{"compound": "monoclinic zirconia", "space_group": "P2_1/c, no. 14", "system": "Ir dopant on a Zr site (Ir_Zr), charge -2, spin 1/2, about C1 symmetry, nucleus: Zr with 7 O at 2.06 to 2.29 Å and 1 Ir at 2.83 Å, 2.83 Å from the atom with the most spin", "method": "DD-PBE0 on HSE06 geometries", "remark": "hardly checked against measurements for such a metal; this charge is never the stable one; the isotropic part is numerically unsure by about 3 MHz; the isotropic part lacks core polarization", "isotropic ⁹¹Zr hyperfine coupling a [MHz]": 2.55}